First-principles data

According to HISS, ordered Hf0.5Zr0.5Se2 (C2/m, no. 12) has a calculated band gap of 1.4 eV.